Simulation summary

TaRu [Cmmm], (110) surface, 9.0 Å film | r2SCAN+rVV10 | near-Fermi-level density of states (DOS, window half-width ≈ 0.2 eV): 0.530 states/eV per atom
W2CoPt [No. 139], neutral antisite W on the Pt sublattice, 36-atom cell, from the pure elements | PBEsol | E_f: 1.40 eV
YFBr2, neutral Y vacancy in a sheet, 36-atom cell | HSE12s | total magnetization of the cell: 1 Bohr magnetons
Ba4Ir2O9 [No. 164] | v2-sregTM | calculated bandgap: 0.00 eV
In2Al3P2As3 [No. 44] | r2SCAN+D4 (remark: doubtful: it includes the strain energy of another functional's geometry) | formation energy: -0.52 eV/atom
CsReCl6, (11-20)-oriented film, about 14 Å thick (on the ordered crystal's own axes), with Br for the outermost Cl | r2SCAN | largest local magnetic moment (spin contribution): 1.434 Bohr magnetons
hR24-WB3, Al on the B site, 1 in 24 | LDA (remark: doubtful: it includes the strain energy of another functional's geometry) | substitution energy E_sub: 3.87 eV
KPbP [No. 186] | SCAN+rVV10 | calculated bandgap: 0.57 eV
(11-20)-oriented Pt2NiAg surface [No. 166], 4.1 Å film | r2SCAN | near-Fermi-level density of states (DOS, window half-width ≈ 0.2 eV): 0.596 states/eV per atom | spin polarization P close to the Fermi level: -44.46 % | largest local magnetic moment (spin contribution): 1.111 Bohr magnetons
BaLaTe2 [No. 160] | MS-PBEl | near-Fermi-level density of states (DOS, window half-width ≈ 0.4 eV): 0.517 states/eV per atom
NiTeS, neutral S vacancy in a sheet, 36-atom cell | PBEsol (remark: doubtful) | work function: 4.42 eV
K2NaInBr4 [No. 10], neutral interstitial O atom, 32-atom cell, from the pure elements | r2SCAN | E_f: -0.55 eV
Y5RhAu4 [P4/mmm] | PET-MAD-S 1.6 (machine-learned potential) | formation energy: -0.92 eV/atom
HfRhP [No. 157] | r2SCAN | near-Fermi-level density of states (DOS, window half-width ≈ 0.4 eV): 0.430 states/eV per atom
MgSnSi2O7 [No. 5], Ge on the Si site, 1 in 6 | r2SCAN | substitution energy E_sub: 3.66 eV
GaAlBP3 [No. 8] | r2SCAN | cell length a: 12.12 Å | lattice constant b: 3.608 Å | c: 10.47 Å